Simulation summary

HSE06 run on CaScCu2Ga2 (11-20) surface (P-3m1, #164), 8.6 Å film (remark: doubtful: it includes the strain energy of another functional's geometry) finished: surface energy σ = 1.41 J/m²
HSE06 run on Nb4NiP (P4/mcc), (101) surface, 5.8 Å film (remark: doubtful: it includes the strain energy of another functional's geometry) finished: surface energy σ = 2.47 J/m²
PBEsol run on Mg2Pb2SnS5 (11-20) surface (R3m, #160), 7.9 Å film (remark: doubtful: the cells may differ in a second way, such as a distortion that only some of them made, so their differences needn't come from the stated change) finished: surface energy σ = 0.41 J/m²
r2SCAN run on RuCo5Ni (R3m), (11-20) surface, 5.0 Å film finished: surface energy σ = 2.51 J/m²
r2SCAN run on BaSr4Ca8 (110) surface (C2/m, #12), 15.5 Å film finished: surface energy σ = 0.51 J/m²
PET-OMat-S (machine-learned potential) run on Pb3Sn2Se2Te3 (11-20) surface (R3m, #160), 6.6 Å film finished: surface energy σ = 0.36 J/m²
SevenNet-0 (machine-learned potential) run on TiNiSi (P-62m), (10-10) surface, 10.5 Å film finished: surface energy σ = 2.33 J/m²
vdW-DF2 run on In4GaP5 (100) surface (I-4m2, #119), 6.1 Å film (remark: doubtful: it includes the strain energy of another functional's geometry) finished: surface energy σ = 0.65 J/m²
PBEsol run on Hf2NiZnN (100) surface (P4/nmm, #129), 13.6 Å film finished: surface energy σ = 1.78 J/m²
PBEsol run on CuGeP2 (110) surface (I-42d, #122), 7.5 Å film finished: surface energy σ = 0.90 J/m²
PBEsol run on Ti3GaO (110) surface (Cmcm, #63), 8.9 Å film finished: surface energy σ = 2.27 J/m²
r2SCAN+D3(BJ) run on Mg3ZnAl (110) surface (C2/m, #12), 12.5 Å film finished: surface energy σ = 0.92 J/m²
r2SCAN run on Bi5Se8 (001) surface (F-43m, #216), 17.9 Å film finished: surface energy σ = 0.15 J/m²
PBEsol run on TiRuP (10-10) surface (P-62m, #189), 10.7 Å film finished: surface energy σ = 2.65 J/m²
LDA run on PtSbAs (001) surface (P21/c, #14), 9.4 Å film (remark: doubtful: it includes the strain energy of another functional's geometry) finished: surface energy σ = 1.06 J/m²
PET-OMat-S (machine-learned potential) run on NiAu4Cu5 (110) surface (P4/mmm, #123), 8.2 Å film finished: surface energy σ = 1.24 J/m²